First-principles data

We ran r2SCAN+D3(BJ) on bromine-site selenium (4-fold site) in Cs2Li3Br5 in C2/m (1 in 15) and found that its total spin moment per cell is 1 μ_B and its max. atomic spin moment ms is 0.330 μ_B.
We ran DFT-LDA on I substituting for Se in wurtzite MgSe in P63mc (1 in 36) (remark: doubtful: it includes the strain energy of another functional's geometry) and found that its energy of substitution is 1.8 eV.